Calculated properties

otherwise clean InP(110) surface, reaction In(CH3)2* → InCH3* + CH3* (decomposition of an adsorbed fragment; the group's CH3 moves to a surface In atom that is bonded to its site, and its In atom bonds to a surface In atom that is bonded to its site) at two bonded surface atoms (In-CH3 and P-In(CH3)2), surface cell area 1.47 nm² by r²SCAN+rVV10 (remark: the surface rearranged as it relaxed) → Bader charge of the reacting P atom at the transition state -1.00 e, Bader charge of the reacting C atom at the transition state -0.51 e
bare GaP(110) surface, etch step *Ga + *PH2 + HBr(g) → *Ga-Br + PH3(g) (HBr turning PH2 into PH3; once the site has reacted with 2 HBr), surface unit cell of 1.25 nm² by r²SCAN+rVV10 (remark: the saddle covers only a later part of the step) → Bader charge of the reacting P atom at the transition state 0.70 e, Bader charge of the reacting Br atom at the transition state -0.28 e, Bader charge of the reacting H atom at the transition state 0.18 e